Simulation summary

crystal	symmetry	functional	absorption threshold for vertical transitions at α = 1 μm⁻¹ [eV]	computed energy difference ΔE (absorption onset minus band gap) [eV]	absorption threshold for vertical transitions at α = 10 μm⁻¹ [eV]	absorption coefficient at 589 nm from direct transitions [per μm]	ideal solar cell efficiency for a 0.5 μm thick absorber with direct absorption only [%]
orthorhombic AlO₄TiTl	#44	r²SCAN shifted to the HSE06 gap	5.17	0.62	5.65	0.00	0.0